Relaxed structures from a DFT study of Sc on Si's site at the Si core of the 90° Shockley partial in SiC (F-43m)

They can include metastable forms and reference structures, such as a clean host or a free molecule. Learned potentials proposed many of the starting structures, and made any amorphous part.

The defect in the dipole's cell (C288ScSi287, net moment 1 μB), relaxed in r2SCAN:
576
Lattice="15.0888 -15.1411 0.0158 16.9147 15.1411 -0.0209 0 0 12.3218" pbc="T T T"
C 8.44 -7.88 0.015
Si 15.61 -7.255 0.006
C 15.641 -5.362 0.008
C 20.927 -5.387 0.01
Si 22.699 -4.788 0.027
Si 6.583 -4.714 0.008
Si 17.432 -4.739 0.006
C 22.751 -2.902 0.027
C 27.843 -2.91 0.006
C 6.493 -2.838 0.002
C 17.535 -2.848 0.006
Si 8.267 -2.157 0.04
Si 14.02 -2.188 0.003
C 14.283 -0.302 0.007
Si 16.096 0.329 -0.004
Si 6.093 0.351 0.007
C 16.286 2.215 0.005
C 27.273 2.162 0.002
C 11.1 2.382 0.021
Si 18.088 2.843 -0.001
Si 12.848 2.926 0.018
C 18.158 4.733 0.004
C 23.552 4.681 0.028
C 12.881 4.785 0.016
Si 25.353 5.332 0.003
Si 9.349 5.399 0
Si 14.641 5.39 0.01
Si 19.953 5.351 0.006
C 19.963 7.247 0.002
C 9.343 7.251 0.007
C 14.64 7.265 0.01
Si 11.106 7.862 0.026
Si 16.403 7.893 0.002
Si 21.75 7.879 0.005
C 16.36 9.779 -0.005
C 21.717 9.776 -0.007
Si 12.826 10.362 0.007
Si 18.123 10.41 -0.009
C 7.769 -0.376 0.141
Si 23.548 2.755 0.065
C 11.08 9.723 0.052
Si 24.521 -2.322 0.171
Si 10.961 0.555 0.193
C 25.056 -0.497 0.604
C 26.591 -0.489 1.312
Si 8.775 0.515 1.308
C 13.06 -12.93 1.538
Si 14.826 -12.295 1.539
C 14.745 -10.404 1.543
C 20.04 -10.373 1.528
Si 11.133 -9.796 1.547
Si 16.516 -9.776 1.541
C 11.126 -7.873 1.543
C 16.494 -7.887 1.544
C 21.778 -7.882 1.545
Si 18.267 -7.262 1.543
Si 12.927 -7.245 1.546
C 18.292 -5.376 1.546
C 7.543 -5.304 1.546
C 12.955 -5.339 1.546
Si 20.067 -4.76 1.549
Si 9.36 -4.667 1.524
Si 14.765 -4.726 1.548
C 20.147 -2.873 1.544
C 3.812 -2.82 1.549
C 9.41 -2.755 1.483
C 14.866 -2.83 1.549
Si 11.32 -2.152 1.54
Si 16.691 -2.206 1.543
C 22.172 -0.384 1.491
C 16.932 -0.318 1.531
Si 3.472 0.339 1.544
Si 18.763 0.309 1.502
Si 30.181 0.316 1.498
C 3.269 2.226 1.521
C 18.965 2.197 1.533
C 8.467 2.333 1.506
Si 26.274 2.73 1.549
Si 20.8 2.802 1.536
Si 4.997 2.897 1.503
C 15.503 4.741 1.549
C 20.849 4.707 1.544
C 26.247 4.67 1.537
Si 6.704 5.401 1.513
Si 17.281 5.37 1.545
C 22.665 7.248 1.548
C 17.291 7.26 1.542
Si 19.07 7.89 1.54
C 19.035 9.784 1.533
Si 15.46 10.4 1.536
Si 20.813 10.428 1.532
C 15.368 12.285 1.52
Si 17.107 12.932 1.515
C 16.899 14.825 1.494
Si 23.546 -7.29 1.558
Si 7.542 -7.234 1.559
C 23.541 -5.442 1.565
Si 25.289 -4.833 1.629
Si 21.923 -2.274 1.557
Si 26.963 -2.324 1.554
Si 5.591 -2.136 1.554
C 5.284 -0.255 1.58
C 11.755 -0.294 1.617
Si 13.508 0.34 1.573
C 13.661 2.229 1.555
Si 15.437 2.856 1.55
Si 10.212 2.964 1.554
C 10.229 4.808 1.553
Si 22.656 5.326 1.567
Si 11.996 5.393 1.555
C 11.991 7.253 1.563
Si 13.749 7.88 1.551
C 13.712 9.756 1.55
C 25.261 -2.99 1.717
C 24.388 2.108 1.656
Si 23.921 0.233 1.869
Si 8.6 -2.1 3.043
C 9.152 -0.279 2.961
C 29.28 -0.331 3
Si 21.343 0.267 3.021
Si 27.404 0.269 2.958
Si 7.58 2.964 3.031
C 15.719 -12.925 3.08
Si 17.472 -12.289 3.081
C 12.053 -10.414 3.085
C 17.401 -10.404 3.083
Si 13.839 -9.778 3.084
Si 19.158 -9.768 3.08
C 8.441 -7.885 3.095
C 13.822 -7.88 3.086
C 19.135 -7.894 3.085
Si 15.61 -7.257 3.086
Si 20.897 -7.277 3.086
Si 10.234 -7.229 3.088
C 15.64 -5.364 3.087
C 20.902 -5.419 3.09
C 10.252 -5.306 3.081
Si 22.667 -4.845 3.097
Si 12.073 -4.7 3.094
Si 17.43 -4.742 3.087
Si 6.646 -4.635 3.088
C 22.673 -3.019 3.093
C 17.529 -2.851 3.084
C 27.845 -2.898 3.1
C 12.156 -2.798 3.106
C 6.641 -2.663 3.079
Si 2.855 -2.199 3.076
Si 14.017 -2.188 3.099
Si 19.323 -2.228 3.081
C 2.605 -0.309 3.065
C 14.295 -0.304 3.123
C 19.547 -0.339 3.059
Si 0.817 0.323 3.057
Si 16.107 0.325 3.093
Si 10.889 0.358 3.14
C 11.032 2.245 3.082
C 16.292 2.213 3.087
C 21.663 2.155 3.098
C 27.249 2.168 3.061
C 5.828 2.354 3.06
Si 18.094 2.841 3.079
Si 29.039 2.824 3.055
Si 12.801 2.864 3.092
C 12.853 4.742 3.092
C 18.163 4.734 3.082
C 23.549 4.68 3.128
C 7.583 4.813 3.054
Si 25.355 5.328 3.085
Si 9.345 5.407 3.086
Si 14.624 5.368 3.088
Si 19.96 5.357 3.083
C 14.63 7.248 3.088
C 9.34 7.259 3.091
C 19.976 7.263 3.079
Si 11.107 7.853 3.108
Si 16.396 7.884 3.082
Si 21.77 7.904 3.083
C 11.089 9.705 3.133
C 16.355 9.771 3.076
C 21.758 9.828 3.071
Si 12.824 10.363 3.095
Si 18.118 10.406 3.07
C 18.016 12.294 3.057
Si 14.461 12.92 3.051
Si 6.009 0.499 3.165
Si 23.538 2.757 3.185
Si 24.354 -2.346 3.269
C 23.843 -0.513 3.733
Si 8.105 0.524 4.242
C 22.304 -0.503 4.407
C 26.735 -0.376 4.544
C 13.042 -12.933 4.617
Si 14.815 -12.299 4.621
C 14.738 -10.406 4.626
C 20.036 -10.37 4.632
Si 11.152 -9.776 4.63
Si 16.511 -9.777 4.626
C 11.138 -7.866 4.628
C 16.49 -7.889 4.628
C 21.779 -7.88 4.629
Si 18.263 -7.265 4.629
Si 23.546 -7.28 4.644
Si 7.541 -7.232 4.634
Si 12.933 -7.243 4.629
C 18.286 -5.382 4.63
C 23.542 -5.426 4.649
C 7.543 -5.302 4.628
C 12.963 -5.343 4.631
Si 20.06 -4.773 4.629
Si 9.354 -4.658 4.631
Si 14.77 -4.728 4.631
C 20.132 -2.897 4.626
C 3.796 -2.834 4.611
C 14.876 -2.838 4.634
C 9.395 -2.733 4.635
Si 21.904 -2.33 4.615
Si 26.957 -2.269 4.631
Si 16.695 -2.207 4.628
Si 5.564 -2.144 4.608
C 5.154 -0.284 4.628
C 16.943 -0.321 4.625
Si 3.41 0.331 4.618
Si 18.747 0.312 4.606
Si 30.15 0.313 4.562
C 3.259 2.225 4.611
C 13.644 2.225 4.634
C 18.956 2.203 4.62
C 8.44 2.33 4.554
Si 15.43 2.85 4.626
Si 20.781 2.817 4.622
Si 26.344 2.809 4.635
Si 4.986 2.902 4.614
Si 10.193 2.904 4.612
C 15.497 4.736 4.627
C 20.843 4.718 4.627
C 26.283 4.713 4.62
C 10.22 4.77 4.62
Si 22.65 5.339 4.648
Si 6.702 5.4 4.605
Si 11.985 5.374 4.634
Si 17.278 5.365 4.622
C 11.987 7.239 4.643
C 17.288 7.255 4.621
C 22.663 7.256 4.627
Si 13.745 7.87 4.63
Si 19.068 7.885 4.619
C 13.711 9.744 4.628
C 19.03 9.777 4.609
Si 15.456 10.397 4.614
Si 20.807 10.42 4.607
C 15.36 12.287 4.597
Si 17.098 12.932 4.592
C 16.876 14.825 4.569
Si 25.298 -4.822 4.687
C 25.275 -2.971 4.741
Si 11.285 -2.148 4.666
C 11.589 -0.267 4.731
Si 13.441 0.345 4.667
C 24.562 2.142 4.74
Si 24.99 0.26 4.952
C 7.812 -0.264 5.907
Si 8.295 -2.106 6.087
C 19.635 -0.341 6.107
C 29.361 -0.335 6.121
Si 0.803 0.319 6.146
Si 6.031 0.341 6.127
Si 21.516 0.257 6.051
Si 27.569 0.266 6.079
C 5.886 2.24 6.13
C 21.695 2.155 6.139
Si 7.6 2.927 6.116
C 7.585 4.786 6.136
Si 18.116 10.404 6.148
C 18.013 12.292 6.134
Si 14.467 12.911 6.139
C 15.716 -12.927 6.164
Si 17.472 -12.292 6.168
C 12.057 -10.409 6.171
C 17.403 -10.404 6.169
Si 13.841 -9.775 6.17
Si 19.162 -9.763 6.173
C 8.441 -7.882 6.174
C 13.822 -7.878 6.171
C 19.143 -7.884 6.172
Si 15.61 -7.255 6.17
Si 20.91 -7.265 6.173
Si 10.234 -7.229 6.17
C 15.641 -5.362 6.173
C 20.927 -5.388 6.174
C 10.256 -5.308 6.167
Si 22.698 -4.788 6.188
Si 6.59 -4.698 6.163
Si 12.077 -4.705 6.174
Si 17.431 -4.739 6.17
C 22.75 -2.902 6.188
C 27.841 -2.913 6.167
C 6.51 -2.808 6.15
C 12.172 -2.811 6.186
C 17.535 -2.848 6.168
Si 2.852 -2.204 6.153
Si 14.023 -2.192 6.177
Si 19.336 -2.225 6.158
C 2.593 -0.316 6.16
C 14.31 -0.31 6.172
Si 16.106 0.325 6.157
C 16.289 2.213 6.164
C 27.272 2.161 6.164
C 11.062 2.326 6.17
Si 18.089 2.842 6.158
Si 23.549 2.755 6.225
Si 29.049 2.834 6.152
Si 12.82 2.894 6.17
C 18.158 4.732 6.163
C 23.552 4.68 6.188
C 12.866 4.762 6.173
Si 25.354 5.332 6.163
Si 9.345 5.394 6.155
Si 14.63 5.378 6.168
Si 19.954 5.352 6.165
C 9.34 7.247 6.162
C 19.964 7.249 6.161
C 14.633 7.255 6.169
Si 11.103 7.858 6.184
Si 16.397 7.886 6.161
Si 21.753 7.883 6.164
C 11.079 9.72 6.21
C 16.354 9.772 6.154
C 21.722 9.783 6.151
Si 12.824 10.36 6.167
Si 24.52 -2.322 6.332
Si 10.867 0.481 6.333
C 25.056 -0.498 6.765
Si 8.693 0.476 7.398
C 26.59 -0.49 7.474
C 9.35 -2.666 7.648
C 8.479 2.328 7.632
C 13.059 -12.932 7.704
Si 14.824 -12.296 7.706
C 14.744 -10.405 7.708
C 20.051 -10.404 7.704
Si 11.132 -9.796 7.713
Si 16.515 -9.777 7.709
C 11.126 -7.873 7.712
C 16.494 -7.888 7.709
C 21.781 -7.898 7.709
Si 18.267 -7.262 7.711
Si 23.547 -7.296 7.718
Si 7.54 -7.235 7.713
Si 12.927 -7.247 7.713
C 18.292 -5.376 7.71
C 23.54 -5.446 7.724
C 7.533 -5.308 7.703
C 12.957 -5.342 7.718
Si 20.067 -4.76 7.713
Si 14.767 -4.727 7.714
Si 9.34 -4.63 7.683
C 20.148 -2.874 7.706
C 3.781 -2.843 7.695
C 14.871 -2.832 7.719
Si 21.923 -2.275 7.718
Si 26.962 -2.326 7.715
Si 5.549 -2.186 7.691
Si 16.694 -2.205 7.707
Si 11.298 -2.134 7.713
C 22.172 -0.384 7.653
C 5.259 -0.303 7.685
C 11.786 -0.293 7.743
C 16.94 -0.318 7.695
Si 3.464 0.323 7.687
Si 13.532 0.343 7.722
Si 18.766 0.309 7.664
Si 30.177 0.314 7.667
C 3.283 2.214 7.687
C 13.663 2.232 7.71
C 18.966 2.197 7.693
Si 26.273 2.73 7.711
Si 20.8 2.801 7.696
Si 5.03 2.854 7.686
Si 15.44 2.857 7.704
Si 10.205 2.973 7.684
C 15.502 4.742 7.707
C 20.849 4.704 7.704
C 26.246 4.67 7.698
C 10.229 4.815 7.703
Si 22.656 5.324 7.726
Si 6.714 5.377 7.689
Si 11.995 5.397 7.71
Si 17.28 5.368 7.703
C 22.663 7.244 7.707
C 11.991 7.255 7.721
C 17.286 7.256 7.702
Si 13.749 7.881 7.71
Si 19.064 7.882 7.699
C 13.711 9.756 7.71
C 19.022 9.774 7.691
Si 15.459 10.399 7.695
Si 20.797 10.407 7.687
C 15.365 12.283 7.681
Si 17.104 12.93 7.676
C 16.891 14.822 7.671
Si 25.289 -4.835 7.789
C 24.388 2.108 7.817
C 25.26 -2.992 7.877
Si 23.921 0.232 8.03
C 7.931 -0.303 8.918
Si 8.287 -2.109 9.129
Si 27.403 0.268 9.121
C 15.73 -12.929 9.243
Si 17.488 -12.299 9.244
C 12.053 -10.415 9.248
C 17.407 -10.412 9.246
Si 13.839 -9.78 9.247
Si 19.167 -9.784 9.244
C 13.822 -7.882 9.249
C 19.139 -7.904 9.248
Si 15.61 -7.257 9.248
Si 20.901 -7.287 9.249
Si 10.227 -7.216 9.248
C 10.238 -5.27 9.24
Si 6.589 -4.704 9.243
Si 17.431 -4.74 9.249
C 17.532 -2.85 9.247
C 6.509 -2.819 9.23
Si 2.857 -2.209 9.237
Si 19.325 -2.227 9.243
C 2.639 -0.319 9.232
C 19.548 -0.338 9.222
C 29.279 -0.332 9.166
Si 0.836 0.32 9.224
Si 6.166 0.345 9.186
Si 21.343 0.266 9.183
Si 11.054 0.527 9.193
C 5.922 2.227 9.214
C 16.292 2.214 9.245
C 27.248 2.167 9.223
C 11.078 2.36 9.23
Si 18.094 2.839 9.238
Si 29.038 2.823 9.218
Si 7.653 2.879 9.224
Si 12.841 2.919 9.243
C 18.16 4.73 9.241
C 7.6 4.765 9.22
Si 19.955 5.348 9.244
Si 25.354 5.33 9.245
Si 9.348 5.401 9.245
Si 14.638 5.387 9.247
C 19.964 7.246 9.239
C 9.341 7.255 9.25
C 14.636 7.261 9.249
Si 16.399 7.89 9.242
Si 21.752 7.879 9.243
C 16.356 9.774 9.236
C 21.72 9.779 9.23
Si 18.117 10.404 9.23
C 18.017 12.293 9.218
Si 14.463 12.921 9.213
C 8.438 -7.881 9.255
C 15.642 -5.365 9.25
C 20.904 -5.425 9.252
Si 22.668 -4.849 9.258
Si 12.068 -4.69 9.255
C 22.674 -3.022 9.254
C 27.846 -2.898 9.262
C 12.145 -2.786 9.268
Si 14.017 -2.183 9.26
C 14.299 -0.299 9.284
Si 16.113 0.328 9.255
C 21.663 2.154 9.259
Si 23.537 2.757 9.346
C 23.548 4.68 9.288
C 12.874 4.78 9.25
Si 11.108 7.854 9.268
C 11.089 9.706 9.293
Si 12.825 10.364 9.256
Si 24.354 -2.347 9.43
C 23.844 -0.513 9.894
C 22.305 -0.504 10.568
C 26.733 -0.377 10.706
Si 30.158 0.313 10.724
C 16.892 14.824 10.731
C 13.046 -12.934 10.777
Si 14.82 -12.301 10.78
C 14.74 -10.408 10.786
C 20.057 -10.406 10.779
Si 11.15 -9.774 10.788
Si 16.513 -9.78 10.784
C 11.136 -7.861 10.783
C 16.491 -7.891 10.787
C 21.785 -7.894 10.789
Si 18.264 -7.266 10.785
Si 23.548 -7.285 10.805
Si 7.539 -7.237 10.796
Si 12.933 -7.241 10.787
C 18.287 -5.383 10.789
C 23.543 -5.429 10.811
C 7.529 -5.308 10.787
C 12.963 -5.34 10.786
Si 20.061 -4.774 10.788
Si 25.299 -4.823 10.848
Si 14.771 -4.727 10.789
Si 9.325 -4.62 10.776
C 20.134 -2.898 10.786
C 3.79 -2.843 10.779
C 14.877 -2.836 10.791
C 9.308 -2.609 10.762
Si 21.905 -2.331 10.776
Si 26.957 -2.269 10.792
Si 5.562 -2.193 10.774
Si 16.696 -2.206 10.788
Si 11.258 -2.128 10.8
C 5.322 -0.304 10.753
C 16.94 -0.319 10.789
Sc 8.956 0.172 10.758
Si 3.504 0.322 10.757
Si 18.746 0.313 10.769
Si 13.451 0.376 10.81
C 3.295 2.213 10.763
C 13.651 2.248 10.792
C 18.953 2.202 10.782
C 8.509 2.324 10.761
Si 5.041 2.849 10.757
Si 20.78 2.816 10.784
Si 26.343 2.81 10.796
Si 15.44 2.859 10.786
Si 10.211 2.959 10.788
C 15.502 4.744 10.788
C 20.841 4.715 10.789
C 26.281 4.715 10.781
C 10.243 4.81 10.786
Si 22.649 5.336 10.81
Si 6.72 5.378 10.762
Si 12.003 5.399 10.797
Si 17.282 5.368 10.783
C 11.996 7.257 10.806
C 17.288 7.257 10.782
C 22.66 7.251 10.789
Si 13.753 7.882 10.791
Si 19.066 7.881 10.78
C 13.716 9.752 10.79
C 19.025 9.774 10.772
Si 15.461 10.403 10.776
Si 20.8 10.406 10.77
C 15.367 12.291 10.759
Si 17.108 12.933 10.756
C 25.276 -2.971 10.902
C 11.536 -0.219 10.855
C 24.561 2.143 10.901
Si 24.989 0.26 11.113
Si 21.515 0.257 12.212
Si 27.569 0.267 12.238
C 15.726 -12.927 12.317
Si 17.483 -12.295 12.314
C 12.057 -10.408 12.328
C 17.407 -10.406 12.32
Si 13.841 -9.775 12.327
Si 19.166 -9.766 12.312
C 13.822 -7.877 12.328
C 19.144 -7.885 12.321
Si 20.911 -7.264 12.326
Si 10.232 -7.225 12.319
C 10.251 -5.298 12.303
Si 12.074 -4.699 12.32
C 12.164 -2.797 12.315
Si 2.872 -2.201 12.322
Si 19.336 -2.225 12.318
C 2.657 -0.311 12.306
C 19.634 -0.342 12.268
C 29.362 -0.335 12.279
Si 0.835 0.321 12.297
C 5.907 2.241 12.308
C 21.694 2.155 12.301
Si 29.05 2.834 12.309
Si 7.631 2.913 12.264
C 7.592 4.784 12.308
C 18.026 12.3 12.301
Si 14.469 12.912 12.3
